Q: What does ωB97M-V//r2SCAN+rVV10 give for the reaction Ni* + 2 F* + TMEDA(g) → Ni vacancy + NiF2(TMEDA)(g) (TMEDA = tetramethylethylenediamine) at a top Ni atom (originally bonded to 5 F) on NiF2(110) (1.20 nm² cell) (remark: not checked against measurements; another spin state is close in energy)?
A: The overall reaction energy per atom removed is 3.32 eV.

Task: estimate the r2SCAN+rVV10 result for the AbbA BaaB-stacked GaSe-type In2SSe bilayer, upper layer S-In-In-Se and lower layer Se-In-In-S from the bottom (site letters run upward through the stack, cations lowercase and anions uppercase) (remark: not checked against measurements).
Answer: valence band maximum relative to the vacuum above (at 0.17 of the way from Γ to M) -6.092 eV, share of the valence band maximum on layer 1 from the bottom 50 %, share of the valence band maximum on layer 2 from the bottom 50 %, conduction band minimum relative to the vacuum above (at Γ) -4.371 eV, share of the conduction band minimum on layer 1 from the bottom 50 % and share of the conduction band minimum on layer 2 from the bottom 50 %

Q: What does r2SCAN+rVV10//rev-vdW-DF2 give for the reaction Rh(acac)(cod)* → Rh(cyclo[CH2CH2CHCHCH2CHCHCH])(acac)* + H* on Rh(111) precovered with 7.6 O per nm² (1.57 nm² cell, acac: acetylacetonate, cod: 1,5-cyclooctadiene) (remark: the same calculation in rev-vdW-DF2 missed its lab check on clean surfaces' barriers; the layer rearranges into a higher form than its reference, and a lower one may exist; the layer has a lower arrangement that the search missed; the search may have missed a lower arrangement of the layer; the slab's lower magnetic state isn't used)?
A: The activation barrier from the adsorbed reactant is 1.69 eV.

Task: estimate the LAK on r2SCAN geometries result for an O atom (bonded to 2 In and 1 Zn; 2.90 Å from the defect) at an O vacancy holding one H (charge +1; as H on metal; the missing O was bonded to 2 In and 2 Zn; nearest metals Zn at 1.9 Å, In at 2.2 Å, In at 2.3 Å, Zn at 2.7 Å and In at 3.8 Å) in a-InZnO (In:Zn = 5:1) (remark: such values missed their lab check; a learned potential made the glass).
Answer: quadrupole coupling C_Q of ¹⁷O 4.59 MHz

Task: estimate the harmonic transition-state theory on optB88-vdW//rev-vdW-DF2 result for the AlI–Br bond-breaking step AlBrI* → AlI* + Br* on Al-terminated D023-ZrAl3(110) (remark: the same calculation in rev-vdW-DF2 missed its lab check on barriers).
Answer: log10 of the forward rate constant in s⁻¹ (200 °C) 9.7, log10 of the forward rate constant in s⁻¹ (300 °C) 10.2, log10 of the forward rate constant in s⁻¹ (400 °C) 10.5 and log10 of the backward rate constant in s⁻¹ (300 °C, per site at unit coverages) 11.2

Task: estimate the r2SCAN-D4/SMD//B3LYP-D4 with 12 explicit outer waters result for the aqueous equilibrium [WO3(OH)]⁻ + C9H7NO ⇌ [WO2(C9H6NO)(OH)2]⁻ (ligand, in any protonation state: 8-hydroxyquinolinate) (remark: not checked against measurements, and ωB97M-V/SMD's mean absolute error on binding constants is 2.5 log units).
Answer: log10 of the equilibrium constant at 25 °C 8.4

Q: What does HSE06 hybrid DFT give for a complex of a hydrogen interstitial defect and a tungsten-on-hafnium substitution in baddeleyite-type HfO2 (charge 0, spin 1/2, about C1 symmetry, nucleus: O with 1 H at 2.07 Å, 3 Hf at 2.09 to 2.26 Å and 1 W at 2.13 Å, 2.13 Å from the atom with the most spin)?
A: The principal ¹⁷O hyperfine value (smallest in size) is -3.89 MHz, the principal ¹⁷O hyperfine value (middle in size) is 6.32 MHz, the principal ¹⁷O hyperfine value (largest in size) is 9.42 MHz and the core-polarization part of the isotropic ¹⁷O hyperfine coupling is 1.13 MHz.

Task: estimate the r2SCAN meta-GGA result for an extra W atom in amorphous HfO2 (charge +4, Fermi level at mid-gap, mean over cells' lowest sites) (remark: not checked against measurements; a learned potential made the glass).
Answer: solution energy (against bulk W) 1.48 eV and solution energy (against a free W atom) -6.45 eV

Q: What does RPBE on rescaled PBEsol geometries give for the Co solute atom at the (111) surface of Pt (Fm-3m) (unreconstructed stepped (332) surface, 12.8 Å wide terraces, close-packed B steps with triangular microfacets, decorated with one Co adatom every 8.3 Å along the edge)?
A: The magnetic moment of Co is 2.2 μB.

Q: What does r2SCAN meta-GGA give for an O atom (bonded to 2 Ga and 1 Zn; 3.16 Å from the defect) at interstitial H (charge -1; as a hydroxyl; nearest metals Ga at 2.5 Å, Zn at 2.5 Å, Zn at 2.5 Å, Ga at 3.0 Å and Ga at 3.0 Å) in amorphous Ga-Zn oxide (Ga:Zn = 2:1) (remark: such values missed their lab check; a learned potential made the glass; metals trap two of the electrons; includes a lasting rearrangement of the glass)?
A: The quadrupole coupling C_Q of ¹⁷O is 6.05 MHz and the field-gradient asymmetry η is 0.51.

Task: estimate the LC-ωPBE-D3(BJ)/SMD//B3LYP-D4 result for the aqueous reaction in which ClO⁻ oxidizes the silicon–silicon bond of Si(OH)2-Si on an edge of the hydrogen-capped ten-silicon cage representing the silicon (100) face (3 extra explicit waters, c(etchant) = 1 mol/L, oxidation in one step) (remark: this method missed its lab check; only the oxidant's O transfer was searched, and its Cl transfer may be much faster).
Answer: Gibbs energy barrier at 25 °C (largest rise from the reactants or any minimum reached first) 43.9 kJ/mol and log10 of the Eyring rate per bond in s⁻¹ (25 °C, 1 mol/L of etchant) 5.1

Task: estimate the r2SCAN meta-GGA result for GaAs:B (F-43m, N_B = 3.4×10²⁰ cm⁻³, 1.56% of Ga sites) (periodic dopants in the neutral charge state, lattice vectors of the r2SCAN-relaxed undoped host).
Answer: mean linear lattice strain if the cell were freed -0.242 % and linear lattice strain per dopant density -7.04 Å³

Q: What does r2SCAN meta-GGA give for an O vacancy near the interface of monoclinic HfO2(001) on amorphous SiO2 (2.2 Å into the amorphous SiO2 from interface 1, total charge 0, reaction: among the atoms of Si-Si + HCl, a step that breaks Si-Si and Cl-H and forms Hf-Cl, Hf-O, Si-Cl, Si-O and Si-H) (remark: one path at one site in one model; a more direct path may be much lower; HSE06 and r2SCAN have different tops; not checked against measurements)?
A: The forward barrier is 1.35 eV and the reverse barrier is 3.50 eV.

Q: What does HISS give for F on O's site in amorphous Ga-Zn oxide (Ga:Zn = 1:2) (at an O site originally bonded to Zn at 1.95 Å, Zn at 1.97 Å, Zn at 2.00 Å, Zn at 2.02 Å) (remark: a learned potential made the glass; not checked against measurements; one site in one model; includes a lasting rearrangement of the glass)?
A: The Fermi level, counted upwards from the conduction band minimum, at which the ion takes two electrons and parts into a neutral O vacancy and a distant ion (charge +1) is 0.61 eV.

Q: What does r2SCAN meta-GGA give for an O atom (bonded to 4 Zn; 2.77 Å from the defect) at interstitial H (charge -1; as H on metal; nearest metals Zn at 1.6 Å, Zn at 1.7 Å, Zn at 2.4 Å, Zn at 2.5 Å and In at 3.1 Å) in a-InZnO (In:Zn = 1:5) (remark: not checked against measurements; a learned potential made the glass; usually not the lowest form at this charge; without the cell's charged background, about 0.2 eV higher per unit of positive charge; with the core hole its sign may differ)?
A: The initial-state O 1s binding-energy shift (relative to its element's mean in the defect-free film) is -0.06 eV and the initial-state O 1s binding-energy shift (relative to the same atom without the defect) is -0.20 eV.

Q: What does r2SCAN with a full core hole give for an O atom (of a hydroxyl; neighbours Zn at 2.05 Å (which has 5 O), In at 2.26 Å (6 O), In at 2.27 Å (6 O); H at 0.968 Å; 0.97 Å from the defect) at interstitial H (charge +1; as a hydroxyl; nearest metals Zn at 2.5 Å, In at 2.7 Å, In at 2.8 Å, In at 2.8 Å and In at 3.4 Å) in amorphous mixed oxide of indium, gallium and zinc in the atomic proportions 10:1:1 (convolved with a 1 eV broadening function, energies calibrated on the observed peak of ZnO) (remark: not checked against measurements; a learned potential made the glass)?
A: The peak cross-section of the O K-edge absorption (1st of 2 peaks) is 1.27 Mb and the peak cross-section of the O K-edge absorption (2nd of 2 peaks) is 0.81 Mb.

Q: What does ωB97X-D3(BJ) give for the product complex of the gas-phase ligand exchange Ru(CH2CHCH2)2(cod) + Si2H6 → RuH(CH2CHCH2)(cod) + CH2CHCH2SiH2SiH3 (singlet; cod: 1,5-cyclooctadiene)?
A: The entropy at 298 K and 1 bar relative to the separated reactants is -137.4 J/(mol K), the Ru-Si distance (additional bond between the two reactants) is 2.40 Å, the Ru-Si Mayer bond order (additional bond between the two reactants) is 0.66, the Ru-H distance (additional bond between the two reactants) is 1.62 Å, the Ru-H Mayer bond order (additional bond between the two reactants) is 0.54 and the total Hirshfeld charge on the first reactant's atoms is 0.10 e.

Q: What does r2SCAN ΔSCF on r2SCAN+rVV10 geometries give for a B atom (in B2H6; bonded to 4 H) of reacted B2H6 (rearranged) on hydroxylated (0001) slab of hexagonal La2O3 (OH coverage: 10.0 nm⁻²) (adsorption density 0.83 nm⁻²) (remark: its lab check passed, but had no case like this; one of several forms of this termination; the surface is metastable, as it has a lower form; other products may be lower; a little less sure, as it converged slowly)?
A: The core-level B 1s binding energy (from the vacuum level of the adsorbate-free surface, calibrated to one measured line) is 192.06 eV.

Task: estimate the r2SCAN meta-GGA result for oxygen vacancy in amorphous In–Ga–Zn–O (In:Ga:Zn = 1:3:2) (avg. over sites) (remark: a learned potential made the glass; not checked against measurements; the RPA puts such levels lower in energy).
Answer: transition level below conduction band (+2/0) 0.01 eV and transition level below conduction band (+2/0, after any downhill hop at each charge) -0.11 eV

Task: estimate the DFT (PBEsol) result for F at the Σ13 (431)[-111] symmetric tilt grain boundary in fcc Cu (solute coverage of one atom per 0.98 nm²) (remark: only its sign in r2SCAN was checked against measurements).
Answer: Rice-Wang change in the work of separation per solute atom (negative if embrittling) (solute at its most stable site on either fracture surface) -1.58 eV

Q: What does PBEsol ΔSCF on HSE06 geometries give for a Zn atom (bonded to 4 O at 1.86 to 2.02 Å; 2.0 Å from the defect's centre; 1.9 Å into the amorphous In3GaZn2O8 from the interface) at N on O's site with added H (charge +5; spin moment 1 μB; 1.8 Å into the amorphous In3GaZn2O8 from the interface) in a stack of amorphous HfO2 on amorphous In3GaZn2O8 (remark: atoms' shifts narrowly missed their lab check; one small model of the interface; includes a wider rearrangement of the stack; atoms move off their sites)?
A: The initial-state part of the Zn 2p shift (relative to the mean line inside the amorphous In3GaZn2O8 without the defect) is 0.97 eV and the final-state (screening) part of the Zn 2p shift (relative to the mean line inside the amorphous In3GaZn2O8 without the defect) is -0.09 eV.

Q: What does DD-RSH-CAM give for Ca on Ti's site in anatase TiO2 (I41/amd) (remark: a charge may not be stable)?
A: The transition level above valence band (0/-1) is 1.85 eV and the transition level below conduction band (0/-1) is 2.81 eV.

Q: What does HSE06 ΔSCF give for an added F atom (bonded to 1 Si at 1.62 Å; 0.3 Å into the amorphous InGaZnO4 from the interface) at an O vacancy with added H and F (charge +2; 0.9 Å into the amorphous InGaZnO4 from the interface) in a stack of amorphous InGaZnO4 capped with amorphous SiO2 (model no. 2) (remark: atoms' shifts narrowly missed their lab check; one small model of the interface)?
A: The core-level F 1s binding energy (from the valence band maximum of amorphous InGaZnO4, calibrated to one measured line) is 685.54 eV.

Task: estimate the PBEsol on HSE06 geometries result for Si on B's site next to a vacancy of B in BN (F-43m) (charge 0, spin 1, about Cs symmetry, nucleus: B with 4 N at 1.51 to 1.58 Å, 4.1 Å from the atom with the most spin, mean of 2 alike).
Answer: isotropic ¹¹B hyperfine coupling a -4.50 MHz, axial ¹¹B hyperfine coupling b (A∥ = a + 2b) 1.17 MHz and net spin on the atom (in its Voronoi cell) 0.003 electrons

Task: estimate the ωB97X-D3(BJ) result for the reactant complex of the gas-phase ligand exchange AlHF2 + AlH3 → AlH2F + AlH2F (S = 0).
Answer: Al-F distance (bond that the reaction forms) 3.65 Å and Al-F Mayer bond order (bond that the reaction forms) 0.00

Q: What does r2SCAN meta-GGA give for an In atom (bonded to 6 O; to 5 O without the defect; 2.70 Å from the defect) at interstitial H (charge +1; as a hydroxyl; nearest metals In at 2.6 Å, In at 2.6 Å, In at 2.6 Å, In at 2.7 Å and Zn at 2.8 Å) in a-InZnO (In:Zn = 2:1) (remark: not checked against measurements; a learned potential made the glass; includes a lasting rearrangement of the glass; without the cell's charged background, about 0.2 eV higher per unit of positive charge; with the core hole its sign may differ)?
A: The initial-state In 1s binding-energy shift (relative to its element's mean in the defect-free film) is 0.17 eV and the initial-state In 1s binding-energy shift (relative to the same atom without the defect) is -0.33 eV.

Q: What does harmonic transition-state theory on r2SCAN+rVV10//rev-vdW-DF2 give for surface reaction Si3H8* → SiH3SiH2* + SiH3* over Si-terminated tetragonal MoSi2(112) pre-covered by 5.6 I atoms per square nanometre (surface cell area 1.24 nm²) (remark: the same calculation in rev-vdW-DF2 missed its lab check on clean surfaces' barriers; the barrier may be far too high, as the path may not begin at the reactant's lowest pose; the surface itself rearranges; the layer rearranges into a higher form than its reference, and a lower one may exist; the search may have missed a lower arrangement of the layer; only an estimate, as no saddle converged)?
A: The log10 of the reaction probability per collision from the gas (300 °C, if the layer doesn't block it) is -26.3.

Q: What does DD-r2SCAN give for a complex of a potassium interstitial defect and an aluminum-on-silicon substitution in α-quartz SiO2 (charge-state-specific ground-state geometry) (remark: the supercell may bias an open shell's anisotropy; depends on the cell's size; not checked against measurements)?
A: The slope of the formation energy with tensile biaxial strain in the (001) plane (charge +1, Fermi level at the valence band top) is -204 meV/%, the slope of the formation energy with tensile strain under uniaxial stress along [100] (charge +1, Fermi level at the valence band top, minimum over orientations) is -119 meV/% and the slope of the formation energy with tensile strain under uniaxial stress along [100] (charge +1, Fermi level at the valence band top, maximum over orientations) is -26 meV/%.

Task: estimate the r2SCAN+rVV10 on rev-vdW-DF2 geometries result for an ordered monolayer of C6H6O (R-OH → RO* + ½ H2, R = phenyl) on bare Ru(0001) (remark: this kind of calculation missed its lab check; at one density or more, a ring has leant over, and binds through its carbons).
Answer: packing density with the lowest energy per molecule (out of 3.17, 3.97 and 4.54) 3.97 molecules/nm²

Q: What does collision-limit rate theory on r2SCAN-D4//ωB97X-D3(BJ) give for the gas-phase ligand-exchange reaction NiCl2 + In(CH3)3 → Ni(CH3)Cl + In(CH3)2Cl (remark: not checked against measurements; no saddle was found, and the real rate may be far lower; the pair may be trapped as a complex)?
A: The log10 of an upper bound on the rate constant in cm³ molecule⁻¹ s⁻¹ (100 °C, high-pressure limit) is -9.6, the log10 of an upper bound on the rate constant in cm³ molecule⁻¹ s⁻¹ (200 °C, high-pressure limit) is -9.6, the log10 of an upper bound on the rate constant in cm³ molecule⁻¹ s⁻¹ (300 °C, high-pressure limit) is -9.5 and the log10 of an upper bound on the rate constant in cm³ molecule⁻¹ s⁻¹ (400 °C, high-pressure limit) is -9.5.

Q: What does CCSD(T) with measured sublimation enthalpies give for the reaction MoF6(g) + 3/2 Si2H6(g) → Mo(s) + 3 SiF2(g) + 9/2 H2(g)?
A: The reaction enthalpy at 298 K is -4.55 eV.

Task: estimate the HSE06 ΔSCF on r2SCAN geometries result for a Ga atom (with a share of the trapped electrons; neighbours O at 1.88, 1.92 and 1.99 Å; nearest metal Zn at 2.55 Å; 1.58 Å from the defect) at an O vacancy with one H 3.1 Å away (charge -1; as H on metal; the missing O was bonded to 1 Ga and 2 Zn; the metals nearest to the vacant site are Zn at 1.6 Å, Ga at 1.6 Å, Zn at 2.2 Å, Zn at 2.6 Å and In at 3.3 Å) in amorphous mixed oxide of indium, gallium and zinc in the atomic proportions 2:1:1 (remark: not checked against measurements; a learned potential made the glass; the structure isn't a minimum in HSE06; it may ionize in a larger cell; metals trap two of the electrons, and in HSE06 such forms are almost never as stable as charge +1; without the cell's charged background, about 0.2 eV higher per unit of positive charge).
Answer: core-level Ga 2p binding-energy shift (relative to its element's mean in the defect-free film) -0.79 eV